Computed values

M11 gives Ga2STe2 (Imm2) a computed energy gap of 6.7 eV.
PBEsol+D3(BJ) gives AsGa3P2 (P3m1) a computed energy gap of 1.3 eV.